effenbergerite (BaCuSi4O10) was studied in r2SCAN+U, where its G-modulus equals 30 GPa and its elastic modulus equals 81 GPa.